First-principles data

We ran GGA-PBEsol on PtRu3GeSi3 (space group P4mm) and found that its density of states within about 0.2 eV of the Fermi level is 0.407 states/eV per atom, its shear modulus (Hill average) is 86.26 GPa, its Young's modulus (Hill average) is 231.8 GPa, its elastic constant C11 is 375.7 GPa, its elastic constant C12 is 165.6 GPa and its elastic constant C13 is 199.6 GPa.

We ran GGA-PBEsol on the (010) surface plane of AlGa2Ru3 (space group Cmmm) (19.0 Å film) and found that its density of states within about 0.2 eV of the Fermi level is 0.956 states/eV per atom.

When the (110) surface of HfRu2Ge (space group Fm-3m) (4.4 Å film) is calculated with HSE, the density of states within about 0.2 eV of the Fermi level is 0.406 states/eV per atom.

We ran HSE on TaPt2Ni (space group Pmmn) and found that its density of states within about 0.2 eV of the Fermi level is 0.337 states/eV per atom.

When a (001) slab of ZrSc2N3 (about 10 Å thick ({110} on the underlying cubic axes), with In for the outermost Sc) is calculated with r²SCAN, the density of states within about 0.2 eV of the Fermi level is 0.209 states/eV per atom.

We ran GGA-PBEsol on the (110) surface plane of BiZnCu (space group F-43m) (4.4 Å film) (remark: doubtful) and found that its density of states within about 0.2 eV of the Fermi level is 0.251 states/eV per atom.

When the (10-10) surface plane of ZnAg6Ca2 (space group P-3m1) (10.1 Å film) is calculated with HSE (remark: doubtful), the density of states within about 0.2 eV of the Fermi level is 0.338 states/eV per atom.

We ran r²SCAN on the (010) surface of TiCoAl4 (space group Amm2) (3.9 Å film) and found that its density of states within about 0.2 eV of the Fermi level is 0.643 states/eV per atom.

When the (110) surface plane of RuZrSb (space group F-43m) (15.5 Å film) is calculated with HSE, the density of states within about 0.2 eV of the Fermi level is 0.789 states/eV per atom.

When the (0001) surface plane of Al4Cu2Ag (space group R-3m) (15.3 Å film) is calculated with HSE (remark: doubtful), the density of states within about 0.2 eV of the Fermi level is 0.216 states/eV per atom.

When PdY2Se (space group R-3m) is calculated with r²SCAN, the density of states within about 0.2 eV of the Fermi level is 0.685 states/eV per atom and the mean Fermi velocity is 3.528 10⁵ m/s.

We ran rVV10 on a sheet of Hf3S4Te2 (space group C2/m) (2 layers) and found that its density of states within about 0.2 eV of the Fermi level is 0.172 states/eV per atom.

When a sheet of ZrSeTe (space group Cm) (2 layers) is calculated with r²SCAN+D3(BJ), the density of states within about 0.2 eV of the Fermi level is 0.128 states/eV per atom.

We ran GGA-PBEsol on Pt2ScLaGe2 (space group P-3m1) and found that its density of states within about 0.2 eV of the Fermi level is 0.388 states/eV per atom.

When the (11-20) surface plane of In2Mg2Ca2Ba (space group R-3m) (10.2 Å film) is calculated with AM05, the density of states within about 0.2 eV of the Fermi level is 0.639 states/eV per atom.

When a (0001) slab of SnGa2Mn2 (about 15 Å thick (on the ordered crystal's own axes), with Al for the outermost Ga) is calculated with GGA-PBEsol, the density of states within about 0.2 eV of the Fermi level is 0.683 states/eV per atom, the spin polarisation near the Fermi level is -36.96 % and the largest spin moment on one atom is 2.614 μB.